- Tl2O, ultrathin sheet: WC E_vac − E_CBM 4.18 eV